Computed values

KVF3 (space group Pm-3m) (on the lattice of KMgF3) was studied in r2SCAN, where its highest spin moment of any atom equals 2.683 μ_B.
ScNiBi (space group No. 216) (fixed YNiBi cell) was studied in PBEsol, where its highest spin moment of any atom equals 0.000 μ_B.
TiBr2 (space group No. 225) was studied in HSE06, where its highest spin moment of any atom equals 1.683 μ_B.